Relaxed structures from a DFT study of Sn (I41/amd); white-tin-type structure, in tension along [001]

They can include metastable forms, forms that only their symmetry keeps from distorting, and reference structures, such as a clean host or a free molecule. Many lattices were held, and may come from another functional.

The crystal (Sn), relaxed in r2SCAN with its tensile strain held at 1% and its other strains free:
{"group": "I4_1/amd", "origin": 2, "cell": {"a": 5.872, "c": 3.224}, "sites": [["Sn", "4a", 0, 0.25, 0.875]]}

The crystal (Sn), relaxed in r2SCAN with its tensile strain held at 2.5% and its other strains free:
{"group": "I4_1/amd", "origin": 2, "cell": {"a": 5.849, "c": 3.271}, "sites": [["Sn", "4a", 0, 0.25, 0.875]]}

The crystal (Sn), relaxed in r2SCAN with its tensile strain held at 5% and its other strains free:
{"group": "I4_1/amd", "origin": 2, "cell": {"a": 5.814, "c": 3.351}, "sites": [["Sn", "4a", 0, 0.25, 0.875]]}

The crystal (Sn), relaxed in r2SCAN with its tensile strain held at 7.5% and its other strains free:
{"group": "I4_1/amd", "origin": 2, "cell": {"a": 5.778, "c": 3.431}, "sites": [["Sn", "4a", 0, 0.25, 0.875]]}

The crystal (Sn), relaxed in r2SCAN with its tensile strain held at 10% and its other strains free:
{"group": "I4_1/amd", "origin": 2, "cell": {"a": 5.745, "c": 3.511}, "sites": [["Sn", "4a", 0, 0.25, 0.875]]}

The crystal (Sn), relaxed in r2SCAN with its tensile strain held at 12.5% and its other strains free:
{"group": "I4_1/amd", "origin": 2, "cell": {"a": 5.714, "c": 3.591}, "sites": [["Sn", "4a", 0, 0.25, 0.875]]}

The crystal (Sn), relaxed in r2SCAN with its tensile strain held at 17.5% and its other strains free:
{"group": "I4_1/amd", "origin": 2, "cell": {"a": 5.653, "c": 3.75}, "sites": [["Sn", "4a", 0, 0.25, 0.875]]}

The crystal (Sn), relaxed in r2SCAN with its tensile strain held at 20% and its other strains free:
{"group": "I4_1/amd", "origin": 2, "cell": {"a": 5.62, "c": 3.83}, "sites": [["Sn", "4a", 0, 0.25, 0.875]]}

The crystal (Sn), relaxed in r2SCAN with its tensile strain held at 15% and its other strains free:
{"group": "I4_1/amd", "origin": 2, "cell": {"a": 5.682, "c": 3.67}, "sites": [["Sn", "4a", 0, 0.25, 0.875]]}

The crystal (Sn), relaxed in PBEsol with its tensile strain held at 1% and its other strains free:
{"group": "I4_1/amd", "origin": 2, "cell": {"a": 5.82, "c": 3.185}, "sites": [["Sn", "4a", 0, 0.25, 0.875]]}

The crystal (Sn), relaxed in PBEsol with its tensile strain held at 2.5% and its other strains free:
{"group": "I4_1/amd", "origin": 2, "cell": {"a": 5.8, "c": 3.233}, "sites": [["Sn", "4a", 0, 0.25, 0.875]]}

The crystal (Sn), relaxed in PBEsol with its tensile strain held at 5% and its other strains free:
{"group": "I4_1/amd", "origin": 2, "cell": {"a": 5.766, "c": 3.312}, "sites": [["Sn", "4a", 0, 0.25, 0.875]]}

The crystal (Sn), relaxed in PBEsol with its tensile strain held at 7.5% and its other strains free:
{"group": "I4_1/amd", "origin": 2, "cell": {"a": 5.732, "c": 3.39}, "sites": [["Sn", "4a", 0, 0.25, 0.875]]}

The crystal (Sn), relaxed in PBEsol with its tensile strain held at 10% and its other strains free:
{"group": "I4_1/amd", "origin": 2, "cell": {"a": 5.7, "c": 3.469}, "sites": [["Sn", "4a", 0, 0.25, 0.875]]}

The crystal (Sn), relaxed in PBEsol with its tensile strain held at 12.5% and its other strains free:
{"group": "I4_1/amd", "origin": 2, "cell": {"a": 5.67, "c": 3.548}, "sites": [["Sn", "4a", 0, 0.25, 0.875]]}

The crystal (Sn), relaxed in PBEsol with its tensile strain held at 15% and its other strains free:
{"group": "I4_1/amd", "origin": 2, "cell": {"a": 5.643, "c": 3.627}, "sites": [["Sn", "4a", 0, 0.25, 0.875]]}

The crystal (Sn), relaxed in PBEsol with its tensile strain held at 20% and its other strains free:
{"group": "I4_1/amd", "origin": 2, "cell": {"a": 5.584, "c": 3.785}, "sites": [["Sn", "4a", 0, 0.25, 0.875]]}

The crystal (Sn), relaxed in PBEsol with its tensile strain held at 17.5% and its other strains free:
{"group": "I4_1/amd", "origin": 2, "cell": {"a": 5.614, "c": 3.706}, "sites": [["Sn", "4a", 0, 0.25, 0.875]]}

The crystal (Sn), relaxed in PBEsol with its tensile strain held at 16.2% and its other strains free:
{"group": "I4_1/amd", "origin": 2, "cell": {"a": 5.629, "c": 3.665}, "sites": [["Sn", "4a", 0, 0.25, 0.875]]}

The crystal (Sn), relaxed in RPBE with its tensile strain held at 1% and its other strains free:
{"group": "I4_1/amd", "origin": 2, "cell": {"a": 5.987, "c": 3.281}, "sites": [["Sn", "4a", 0, 0.25, 0.875]]}

The crystal (Sn), relaxed in RPBE with its tensile strain held at 2.5% and its other strains free:
{"group": "I4_1/amd", "origin": 2, "cell": {"a": 5.966, "c": 3.329}, "sites": [["Sn", "4a", 0, 0.25, 0.875]]}

The crystal (Sn), relaxed in RPBE with its tensile strain held at 5% and its other strains free:
{"group": "I4_1/amd", "origin": 2, "cell": {"a": 5.93, "c": 3.41}, "sites": [["Sn", "4a", 0, 0.25, 0.875]]}

The crystal (Sn), relaxed in RPBE with its tensile strain held at 7.5% and its other strains free:
{"group": "I4_1/amd", "origin": 2, "cell": {"a": 5.897, "c": 3.492}, "sites": [["Sn", "4a", 0, 0.25, 0.875]]}

The crystal (Sn), relaxed in RPBE with its tensile strain held at 10% and its other strains free:
{"group": "I4_1/amd", "origin": 2, "cell": {"a": 5.863, "c": 3.573}, "sites": [["Sn", "4a", 0, 0.25, 0.875]]}

The crystal (Sn), relaxed in RPBE with its tensile strain held at 12.5% and its other strains free:
{"group": "I4_1/amd", "origin": 2, "cell": {"a": 5.834, "c": 3.654}, "sites": [["Sn", "4a", 0, 0.25, 0.875]]}

The crystal (Sn), relaxed in RPBE with its tensile strain held at 17.5% and its other strains free:
{"group": "I4_1/amd", "origin": 2, "cell": {"a": 5.775, "c": 3.816}, "sites": [["Sn", "4a", 0, 0.25, 0.875]]}

The crystal (Sn), relaxed in RPBE with its tensile strain held at 20% and its other strains free:
{"group": "I4_1/amd", "origin": 2, "cell": {"a": 5.746, "c": 3.898}, "sites": [["Sn", "4a", 0, 0.25, 0.875]]}

The crystal (Sn), relaxed in RPBE with its tensile strain held at 15% and its other strains free:
{"group": "I4_1/amd", "origin": 2, "cell": {"a": 5.804, "c": 3.735}, "sites": [["Sn", "4a", 0, 0.25, 0.875]]}
